- VPbO2 (R-3m), uudd state: PBEsol (remark: doubtful) energy relative to the parallel start 71.73 meV per V atom
- HfV (Pm-3m), noncoplanar tetrahedral spin state: LDA (remark: doubtful) energy relative to the parallel start -36.16 meV per V atom